Calculated properties

Crystal  Symmetry  System  Functional  Remark  Valence band maximum below the vacuum level [eV]
Cs2NaMoCl6 double perovskite (111) surface  No. 225  -  r2SCAN+U+rVV10  -  5.11
In3AsS2 (100) surface  No. 51  -  r2SCAN  -  5.10
BaLaAgSe3  Cmcm  (130) surface  r2SCAN+rVV10  -  4.45
trirutile Ta2VO6 (110) surface  -  -  r2SCAN+U  -  4.82
AlSiS  R-3m  (0001) surface  r2SCAN  -  4.81
Sr3Ta2O8  C2/c  (110) surface  r2SCAN  -  4.70
chalcopyrite CuBSe2  I-42d  (110) surface  PBEsol  -  5.14
CuCrO2  R-3m  (01-12) surface  r2SCAN+U+rVV10  -  5.16
barytocalcite BaCa(CO3)2 (012) surface  -  -  r2SCAN  -  5.84
CrTiNbO6 (110) surface  No. 102  -  r2SCAN+U+rVV10  -  6.44
BaAl2Te2Se2  Cccm  (011) surface  r2SCAN+rVV10  -  5.94
CsNd2Ag3Te5 (010) surface  No. 63  -  r2SCAN+rVV10  4f levels left out  4.08
Ba2Cu2Cd2S5 (10-1) surface  No. 12  -  r2SCAN+rVV10  -  4.53
Tl2Ag2GeTe4 (010) surface  No. 42  -  r2SCAN+rVV10  -  4.55
ordered Sn0.5Ge0.5O2 (110) surface  No. 113  -  r2SCAN  -  7.81
GeSiO4  Cmmm  (010) surface  r2SCAN  -  8.02
Zn2InGaO5 (10-10) surface  No. 194  -  r2SCAN  -  6.32
Gd3CuO6 (1-10) surface  No. 2  -  r2SCAN+U  -  5.90
CsBe4(BO3)3  Pnma  (100) surface  r2SCAN  -  6.18
Ba2P2O7  Pnma  (011) surface  r2SCAN+rVV10  -  5.16
HgIn2O4 (100) surface  No. 227  -  r2SCAN  -  5.98
Tb(SeO3)F  P21/m  (100) surface  r2SCAN  4f levels left out  7.50
LiGaS2 (110) surface  No. 122  -  r2SCAN+rVV10  -  6.56
TiSnO4 (110) surface  No. 113  -  r2SCAN+U  -  7.90